Within OFR2, orthorhombic BiSSc4Te2 (Pmmm, No. 47) (remark: doubtful: it includes the strain energy of another functional's geometry) is found to have an energy of mixing ΔE_mix (reference states: Sc4BiS3 and Sc4BiTe3, both in space group Pmmm) of 30.91 meV atom⁻¹.
Within r2SCAN, orthorhombic BiS2Sc4Te (Pmmm, No. 47) (remark: doubtful: the cell and its end members may not have kept one structure) is found to have an energy of mixing ΔE_mix (reference states: Sc4BiS3 and Sc4BiTe3, both in space group Pmmm) of 117.3 meV atom⁻¹.